Computed values

crystal  space group  functional  particle elongation (Gibbs–Wulff construction)  flatness of the Wulff polyhedron  largest {hkl} Wulff area fraction [%]  weighted surface energy of the Wulff shape [J m-2]  5 nm particle formation energy [eV per atom]  equilibrium morphology sphericity
HfNbC  Pnma  r²SCAN  1.04  1.115  34  2.55  -0.335  0.95